Q: What does r2SCAN molecular dynamics give for a struck O lattice atom in HfO2 (baddeleyite-type monoclinic cell, a < b < c, β = 99°, recoil atom bonded to 3 Hf, 192-atom supercell at 0 K, PKA direction [0.56 1 0.7], 55° off the direction to a bonded neighbour, impact parameter 0.8 Å to the O atom 2.7 Å ahead, single trajectory, PKA energy 35.7 eV)?
A: The kinetic energy of the struck atom (at 27.45 fs) is 8.34 eV, the kinetic energy of the struck atom (at 41.53 fs) is 4.48 eV, the kinetic energy of the struck atom (at 62.5 fs) is 1.67 eV, the kinetic energy of the struck atom (at 93.56 fs) is 0.36 eV, the kinetic energy of the struck atom (at 140.06 fs) is 0.28 eV and the kinetic energy of the struck atom (at 208.1 fs) is 0.11 eV.

Q: What does r2SCAN molecular dynamics give for a struck N lattice atom in Si2N2O (sinoite, lattice axes ordered c < b < a, site with 3 bonds to Si, 200-atom cell, 0 K, primary knock-on directed roughly 3° off [100], 59° from the nearest bond direction, line passing 1.1 Å from the O atom 2.5 Å ahead, single MD trajectory, recoil energy 18.8 eV)?
A: The kinetic energy of the struck atom (at 2.8 fs) is 17.18 eV, the kinetic energy of the struck atom (at 3.5 fs) is 16.42 eV, the kinetic energy of the struck atom (at 5.65 fs) is 14.04 eV, the kinetic energy of the struck atom (at 7.96 fs) is 11.70 eV, the kinetic energy of the struck atom (at 12.26 fs) is 7.52 eV and the kinetic energy of the struck atom (at 17.54 fs) is 5.01 eV.